Simulation summary

## Bi$_5$SnBa$_2$ (No. 107)
DFT (PBEsol) results
compression modulus: 37 GPa

## ZnPd2In (P63/mmc)
GAM results
total-energy difference E − E_Fm$\bar{3}$m: 277.2 meV atom⁻¹

## LiCd3Ta2Pd18 (I4mm)
hybrid DFT (HSE06) results
heat of formation: -0.50 eV per atom

## bromine (No. 64), at p = 2 GPa
HSE06+D3 results
calculated E$_{gap}$: 2.74 eV

## CaTiGe2O7 (C2), -0.5% biaxial strain in the (001) plane
EV93 results
calculated E$_g$^dir: 3.385 eV

## MgSc2CSn (P4/mmm)
hybrid DFT (HSE06) results
calculated E$_{gap}$: 0.00 eV

## GaAu$_2$Mn (No. 47)
hybrid DFT (HSE06) results
remark: doubtful: it includes the strain energy of another functional's geometry
heat of formation: -0.24 eV per atom

## Cr$_6$TaGe$_6$ (No. 191)
PET-OMat-S (machine-learned potential) results
lowest zone-centre optic mode frequency (negative when imaginary): 63.43 cm^-1

## bcc argon (No. 229)
rVV10 results
remark: doubtful
directionally averaged hole effective mass (harmonic mean): 2.333 m_0

## Pd$_2$Ag$_2$Ba$_2$Sb$_3$ (No. 119)
PBEsol+DMFT results
calculated E$_{gap}$: 0.00 eV

## ST12 germanium, (100) biaxial strain, ε = +3%
mBJ results
median optical excitation energy: 2.388 eV

## CaWF6 (Fm-3m)
WC results
near-Fermi-level density of states (DOS, window half-width ≈ 0.2 eV): 1.846 states/eV per atom

## Cr$_5$Ge$_3$C (No. 193), ε = -3.6% along [0001], all other strain components zero
PET-OMat-S (machine-learned potential) results
strain-induced change in total energy: 14.52 meV atom⁻¹
longitudinal stress in uniaxial tension (+) or compression (−): -11.23 GPa

## Zr$_4$NO (No. 109), -3% strain applied along the [001] axis
DFT (PBEsol) results
strain-induced change in total energy: 14.10 meV atom⁻¹
longitudinal stress in uniaxial tension (+) or compression (−): -9.589 GPa

## POI$_3$ (No. 31)
MVS results
directionally averaged hole effective mass (harmonic mean): 1.376 m_0

## WNb$_2$HfC$_4$ (No. 160)
HSE12s results
near-Fermi-level density of states (DOS, window half-width ≈ 0.2 eV): 0.254 states/eV per atom

## Cu$_3$Ti$_2$ (No. 63), sheared by +3% between the [001] and [100] axes
PBEsol+DMFT results
calculated E$_{gap}$: 0.00 eV

## Ag2ZnSiSSe3 (Cm)
PET-OMAD-S (machine-learned potential) results
atomic volume: 22.7 Å^3/atom

## PtV$_3$B$_4$ (No. 47)
LAK results
near-Fermi-level density of states (DOS, window half-width ≈ 0.2 eV): 0.735 states/eV per atom

## Sn3SeTe2 (P-3m1)
PET-OMat-S (machine-learned potential) results
atomic volume: 31.1 Å^3/atom

## Rh$_3$Mn$_2$Sb (No. 164), (0001) biaxial strain, ε = +3%
DFT-LDA results
net magnetization: 1.56 Bohr magnetons per atom

## Ti2Ag (I4/mmm), -2.25% uniaxial strain along [001], other dimensions held
hybrid DFT (HSE06) results
calculated E$_{gap}$: 0.00 eV

## ZrCdSi$_2$O$_7$ (No. 5)
DFT (r2SCAN) results
a-axis lattice constant: 6.819 Å
length of lattice vector b: 8.631 Å
cell parameter along the c axis: 4.737 Å
ρ: 4.537 g cm⁻³
average nearest-neighbor distance: 1.721 Å
cell angle beta (conventional cell): 102.5 deg

## La$_4$CSeS (No. 74)
PET-MAD-S 1.6 (machine-learned potential) results
remark: without LO-TO splitting
top zone-centre optical mode: 305 cm^-1

## SnInO4 (I-4m2)
DFT (r2SCAN) results
a-axis lattice constant: 4.063 Å
cell parameter along the c axis: 10.46 Å
ρ: 5.718 g cm⁻³
average nearest-neighbor distance: 2.062 Å
shortest bond length from In to its first coordination sphere: 2.110 Å
longest In–X distance (X = first-shell neighbor): 2.252 Å

## Pd$_2$La$_3$ (No. 139)
DFT (PBEsol) results
compression modulus: 44 GPa

## Hg$_2$PdHf (No. 123)
PET-OMat-S (machine-learned potential) results
c$_{44}$: 35.96 GPa
Poisson's ratio (Voigt–Reuss–Hill average): 0.403

## In$_3$Y$_9$O$_2$ (No. 164)
MACE-MPA-0 (machine-learned potential) results
remark: without LO-TO splitting
top zone-centre optical mode: 292 cm^-1

## VNbLu$_2$O$_8$ (No. 5), at p = 3 GPa
hybrid DFT (HSE06) results
calculated E$_g$^dir: 4.139 eV
median optical excitation energy: 8.935 eV

## MgHg2ZnTe4 (R3m)
hybrid DFT (HSE06) results
calculated E$_g$^dir: 0.797 eV

## Fe7Pt3PdNi3 (P4mm)
rev-vdW-DF2 results
near-Fermi-level density of states (DOS, window half-width ≈ 0.4 eV): 0.863 states/eV per atom
spin polarisation of the electronic states near the Fermi level: -44.16 %
highest spin moment of any atom: 2.767 μB

## Au$_6$Si (No. 166)
r²SCAN+rVV10 results
atomic volume: 17.1 Å^3/atom